formula; functional; remark; result
LaZn deposited on Al₂O₃; r2SCAN; a learned potential made the glass; "separated-electrode WF 2.62 eV; unrelaxed work of separation 2.85 J/m²"
Cr₃C(010)/YNi₂(111); r2SCAN+rVV10; -; "ideal work of separation (W_sep) 4.22 J/m²; d_min (film–substrate) 2.29 Å"
ML antimonene/Mg(0001); r2SCAN+rVV10; -; "unrelaxed work of separation W_sep 0.469 J/m²; out-of-plane spacing between the 2D layer and the electrode 2.79 Å; contact work function 3.93 eV; change in vacuum level upon adsorption of the 2D material 0.232 eV"
Au(111)/BaSe₃(001), coincidence cell 2; r2SCAN+rVV10; this method failed a lab check: work of separation; ideal work of separation (W_sep) 0.752 J/m²
HfO₂(100) (polar orthorhombic hafnia type) covered by Ni(001); r2SCAN+rVV10; this method failed a lab check: a work of adhesion's change between two substrates; "separation work 1.78 J/m²; min(W_sep, 2γ_metal) 1.78 J/m²; equilibrium contact angle 113 °"
Pd₃Te₂(110) deposited on trigonal La₂O₃(0001); r2SCAN+rVV10 with HSE06 band edges; this method failed a lab check: a barrier's change between two metals on one substrate; "E_c − E_F at the interface 2.93 eV; E_F − E_v at the interface 2.35 eV"
Ag(111) on LiTaO3(10−10) (lithium niobate structure); r2SCAN+rVV10 with HSE06 band edges; -; E_c − E_F at the interface 1.64 eV
Ga₀.₆₈₇₅Al₀.₃₁₂₅N/GaN on GaN(0001); HSE06 + spin-orbit coupling; this method failed a lab check: barrier for holes; valence band offset E_v(first layer) − E_v(second layer) -0.239 eV